Simulation summary

According to harmonic transition-state theory on RPBE//rev-vdW-DF2, the reaction Ni(CH2CHCH2)* + H* → Ni* + CH3CHCH2* on Al-terminated Ni2Al3(10-11) (remark: the surface itself rearranges; the saddle is only one stage's, and another may be higher; a lower minimum than the products' lies just after the saddle; DFT didn't follow the whole path) has a log10 of the backward rate constant in s⁻¹ (300 °C, per site at unit coverages) of 1.4.
According to harmonic transition-state theory on RPBE//rev-vdW-DF2, the reaction AlHCl2* → AlHCl* + Cl* on Co(0001) (remark: the saddle has no imaginary mode on a rigid slab) has a log10 of the backward rate constant in s⁻¹ (300 °C, per site at unit coverages) of 10.9 and a log10 of the reaction probability per collision from the gas (300 °C) of -0.2.
At the harmonic transition-state theory on RPBE//rev-vdW-DF2 level, the reaction AlCpI2* → AlI2* + (Cp)* on Al-terminated NiAl(100) (remark: an adsorbate has partly split) shows a log10 of the backward rate constant in s⁻¹ (300 °C, per site at unit coverages) of 6.4.
At the harmonic transition-state theory on RPBE//rev-vdW-DF2 level, the reaction Ru(acac)* → Ru(CH3C(O)CHC(CH2)O)* + H* on Ru(10-11) (acac: acetylacetonate) shows a log10 of the backward rate constant in s⁻¹ (300 °C, per site at unit coverages) of 7.2.